Calculated properties

CaIn2O4 (calcium indium oxide) (Cmcm), +1.5% equibiaxial strain in (100); HSE; longest Ca bond length in the first coordination shell 2.503 Å; strain along the (100) plane normal -0.776 %
CaGe4O9 (C2), +0.5% equibiaxial strain in (010); r²SCAN; longest Ca bond length in the first coordination shell 2.581 Å; strain along the (010) plane normal -0.469 %